compound, symmetry, case, functional, remark, bulk modulus [GPa], experiment
CuSc₂Mg₂, "I4/mmm, #139", -, LDA, -, 60, -
ordered MnAl₀.₅Ga₀.₅, "P4/mmm, #123", -, HISS, doubtful, 73, -
Mg2NbO3, C2/m, -, MACE-MPA-0 (machine-learned potential), -, 181, -
Ga₂CrAs₂, "Ibam, #72", -, SevenNet-0 (machine-learned potential), -, 84, -
Ni₅PdB₂, "Immm, #71", -, MACE-MPA-0 (machine-learned potential), -, 175, -
Hf3As4, C2/m, -, PET-MAD-S 1.6 (machine-learned potential), -, 86, -
RbScHf2O6, P4/mmm, -, PBEsol, -, 150, -
ScLiAlSn, Pmmm, -, PBEsol, -, 66, -
BiLi₃O₄, "I4̄3m, #217", fixed Li₃NbO₄ cell, SevenNet-0 (machine-learned potential), -, 109, -
MgAs₂O₆, "P3̄1m, #162", -, PBEsol+D3, -, 141, -
Ba4PbO5, I4/m, -, PBEsol, -, 81, -
Cu₂CaSiSe₃Te, "Ama2, #40", -, PET-MAD-S 1.6 (machine-learned potential), -, 50, -
ZnSc₂GdN, "P4/mmm, #123", -, r2SCAN, -, 99, -
K5PtAuO2, P4/mmm, -, PBEsol, -, 24, -
ZrMgLi₂SeS₃, "Pm, #6", -, r2SCAN, -, 54, -
PdRh₄Si₂, "R3̄m, #166", -, PBEsol, -, 222, -
GaIn₄B₂P₇, "Imm2, #44", -, MACE-MPA-0 (machine-learned potential), -, 70, -
ZrCo3, Pm-3m, -, EAM (force field), -, 170, -
BiPdRh, "P4/nmm, #129", -, SevenNet-l3i5 (machine-learned potential), doubtful: the cell is unstable against strain in DFT, 121, -
AuScBa₂S₆, "Fm3̄m, #225", -, MACE-MPA-0 (machine-learned potential), -, 59, -
RhTlCs₂Cl₆, "Fm3̄m, #225", -, PBEsol, -, 25, -
α-Ta₅Si₃, "I4/mcm, #140", -, r2SCAN, -, 224, -
Sb2AsTe, C2/m, -, r2SCAN, -, 62, -
Hf3Mn3Ru4Ir2, P4/mmm, -, SevenNet-l3i5 (machine-learned potential), -, 186, -
Al₂Ag₂SeS₃, "C2, #5", -, PBEsol, -, 70, -
Co3PtNi4, P4/mmm, -, MACE-MPA-0 (machine-learned potential), -, 224, -
Al₂Mg₂S₃Te₂, "P3̄m1, #164", -, MACE-MPA-0+D3(BJ) (machine-learned potential), -, 40, -
Bi₂Zn₃S₂Cl₈, "C2/m, #12", -, SevenNet-l3i5+D3(BJ) (machine-learned potential), -, 36, -
CdSe, "R3m, #160", -, PET-MAD-S 1.6 (machine-learned potential), -, 48, CdSe (P63mc): bulk modulus = 53 GPa
V6MnCo, Pm-3, -, SevenNet-l3i5 (machine-learned potential), -, 220, -
Ni₅VAs, "P4/mmm, #123", -, PBEsol, -, 199, -
Pt₄Ta₃, "I4/mmm, #139", -, PET-OMAD-S (machine-learned potential), -, 246, -